r²SCAN run on NaTa6W7Sb2 in P4/mmm finished: cell volume per atom = 18 Å^3/atom
r²SCAN run on tetragonal Be4 Cu2 In1 Ni3 in P4/nmm finished: formation energy from the elements = -0.3 eV atom⁻¹
r²SCAN run on orthorhombic Al5 Cu2 Y1 in Immm finished: cell volume per atom = 17 Å^3/atom
r²SCAN run on cubic Co2 Mn1 S4 in Fd-3m finished: cell volume per atom = 16 Å^3/atom
r2SCAN+rVV10 run on orthorhombic rubidium perrhenate in Pnma finished: shear modulus = 11 GPa, E = 29 GPa
DD-RSH-CAM with spin-orbit coupling run on orthorhombic Ag1 In2 N4 P1 in Pmn2_1 finished: theoretical smallest vertical gap relative to the band gap E_g, both from DD-RSH-CAM = 0.59 eV
r²SCAN run on Fe3Co14Ni6B6 in R-3m, (0001) surface (remark: on (0001), O next to Co, H to Co and Fe) finished: ΔE‡_diss(H2O*, r²SCAN) = 0.70 eV, E_TS(H2O dissociation, r²SCAN) = -0.01 eV
r²SCAN run on LuMn26Co27 in R3m finished: cell volume per atom = 12 Å^3/atom
r²SCAN run on cubic Al1 Ir1 Ru1 Ti1 in F-43m finished: magnetic moment = 0.0 μB/atom
r²SCAN run on tetragonal B2 Ir5 Mn1 Zr2 in P4/mbm finished: formation energy from the elements = -0.8 eV atom⁻¹
r2SCAN+U run on orthorhombic Al1 B1 O5 V2 in Pbam finished: shear modulus = 94 GPa, E = 242 GPa
r2SCAN+rVV10 run on AgBiP2S6 in P21, (110) surface finished: surface energy γ = 0.3 J m⁻²
r²SCAN run on tetragonal Au1 Cu1 Ti2 in P4/nmm finished: formation energy from the elements = -0.3 eV atom⁻¹
r²SCAN run on orthorhombic Ir1 Si1 Te1 in Pbca finished: magnetic moment = 0.0 μB/atom
HSE run on orthorhombic K1 O8 Ta3 in Cmcm finished: theoretical E_g (direct) = 4.77 eV
r²SCAN run on trigonal C6 Ta1 Zr5 in P-3m1 finished: ρ_calc = 7.73 g cm⁻³, E_compound − E_competing phases = 16 meV atom⁻¹, cohesive energy E_c = 7.80 eV atom⁻¹, density of states at the Fermi level = 0.20 per eV per atom